Simulation summary

Formula & Case & Functional & Remark & Stable charge with the Fermi level at the VBM of 4H-SiC [e] & Stable charge with the Fermi level at the CBM of 4H-SiC [e] \\
\hline
an O vacancy with added F near the interface of nitrided SiO2 on the polar faces of 4H-SiC & 0.9 Å into the amorphous SiO2 from interface 1, the Si face, (0001), of 4H-SiC against nitrided SiO2 & HSE06 hybrid DFT & one site in one model; shallow levels aren't counted & 1 & -1 \\